Calculated properties

Crystal  Space group  Case  observed  Method  Remark  Calculated band gap [eV]
Ag$_6$Ga$_5$Zn  C2/m, No. 12  (010) surface, 8.7 Å thick film  -  hybrid DFT (HSE06)  -  0.00
F$_6$Pb$_2$Sr  Immm, No. 71  (001) surface, 18.6 Å thick film  -  sX-LDA  -  5.35
Ni$_2$O$_4$Sn  Fd$\bar{3}$m, No. 227  -  -  hybrid DFT (HSE06)  -  2.09
Cu$_2$MgSe$_2$  -  slab model of the (11$\bar{2}$0) surface, with a thickness of about 8 Å, orientation given in the ordered crystal's own axes  -  mBEEF  -  1.16
Zr4TiZn5  P4/mmm  (110) surface, 9.2 Å film  -  hybrid DFT (HSE06)  -  0.00
AsTeY  Pnma, No. 62  (001) surface, 6.0 Å thick film  -  hybrid DFT (HSE06)  -  0.00
Cd3Zn2SeTe4  I-4m2  (100) surface, 6.6 Å film  -  DFT (PBEsol)  -  1.16
MoCoNi2  Cmcm  (001) surface, 8.3 Å film  -  hybrid DFT (HSE06)  -  0.00
calcium triphosphide  C2/m, No. 12  (100) surface, 7.9 Å thick film  -  hybrid DFT (HSE06)  -  0.44
Ga$_4$La$_9$  I4/m, No. 87  -  -  hybrid DFT (HSE06)  -  0.00
AgCaF$_4$  I4$_1$/a, No. 88  (110) surface, 8.1 Å thick film  -  DFT (r2SCAN)  doubtful: the cells may differ in a second way, such as a distortion that only some of them made, so their differences needn't come from the stated change  0.43
In$_3$O$_6$SnTi$_2$  C2/m, No. 12  -  -  hybrid DFT (HSE06)  doubtful: the cell isn't fully relaxed  0.00
GeMg$_2$Se$_4$  I$\bar{4}$2m, No. 121  (101) surface, 10.5 Å thick film  bulk GeMg2Se4 (orthorhombic, Pnma): band gap = 2.02 eV (single crystal)  hybrid DFT (HSE06)  -  2.91
Pb$_3$Se$_5$Sn$_2$  R$\bar{3}$m, No. 166  (11$\bar{2}$0) surface, 4.3 Å thick film  -  hybrid DFT (HSE06)  -  1.86
AgTe$_2$Tl$_3$  P2$_1$/c, No. 14  -  -  hybrid DFT (HSE06)  -  0.83
Br$_2$Cl$_4$K$_2$S  I4/m, No. 87  (101) surface, 11.3 Å thick film  -  PBEsol+D3(BJ)  -  2.10